Calculated properties

Formula & Space group & System & Functional & Remark & ΔE$_{sub}$ [eV] \\
\hline
LaZrNO$_2$ & Pnma & sulfur atom occupying a nitrogen lattice site (S$_\text{N}$), 1 out of 8 & DFT-r2SCAN & doubtful & 0.78 \\
wurtz-stannite Ag$_2$CdGeS$_4$ & - & tungsten atom occupying a silver lattice site (W$_\text{Ag}$), 1 out of 8 & DFT-HSE06 & doubtful: it includes the strain energy of another functional's geometry & 3.62 \\
cubic Laves phase TiCo$_2$ & - & lead atom occupying a cobalt lattice site (Pb$_\text{Co}$), 1 out of 16 & PET-OMat-S (machine-learned potential) & - & 2.05 \\
triiron aluminide & Fm-3m & copper atom occupying an iron lattice site (Cu$_\text{Fe}$) (next to 8 Fe), 1 out of 24 & r2SCAN+rVV10 & doubtful: it includes the strain energy of another functional's geometry & 0.61 \\
ZrNi2Si2 & I4/mmm & V substituting for Si, 1 in 10 & DFT-PBEsol & - & 2.95 \\
ferroelectric lithium metaniobate & R3c & zinc atom occupying a niobium lattice site (Zn$_\text{Nb}$), 1 out of 8 & DFT-PBEsol & - & 10.96 \\
IrBiS & Pca21 & Pb substituting for Bi, 1 in 8 & DFT (LDA) & doubtful: it includes the strain energy of another functional's geometry & 0.58 \\
CdZnSeTe & Pmn21 & In substituting for Zn, 1 in 8 & r2SCAN+D3(BJ)-ATM & - & 1.12 \\
TaWSe$_4$ & P-6m2 & antimony atom occupying a tungsten lattice site (Sb$_\text{W}$), 1 out of 4 & PET-MAD-S 1.6 (machine-learned potential) & doubtful: it includes the strain energy of another functional's geometry & 3.52 \\
Zr3NiCu2Al3 & P31m & Fe substituting for Cu, 1 in 6 & MACE-MPA-0 (machine-learned potential) & - & 0.12 \\
Hf4ZnInC2 & P-6m2 & Cd substituting for In, 1 in 4 & r2SCAN+SOC & doubtful: it includes the strain energy of another functional's geometry & 0.76 \\
HfTaSe$_2$Te$_2$ & P2/m & bismuth atom occupying a hafnium lattice site (Bi$_\text{Hf}$), 1 out of 4 & HSE06+D3(BJ) & doubtful: it includes the strain energy of another functional's geometry & 3.64 \\